compound, case, theory, remark, result
gas-phase reaction MoO2Br2 + cyclo[NHSiH2NHSiH2] → MoO2(cyclo[NSiH2NHSiH2])Br + HBr, second reactant: a molecular model of a silazane ring of two Si; surface modeled: silicon nitride, PW6B95-D3(BJ)//ωB97X-D3(BJ), not checked against measurements; a structure keeps a stray imaginary mode, reaction enthalpy at 298 K 18.3 kJ/mol
zinc blende gallium monoarsenide, "gallium-site cadmium, 1E20 defects/cc, defect charge -1, free-carrier scattering off", r2SCAN + T-matrix and Boltzmann transport, this method missed its lab check on dopants that give free carriers, lattice thermal conductivity at 300 K (with only the defect's mass change) 36.8 W/(m K)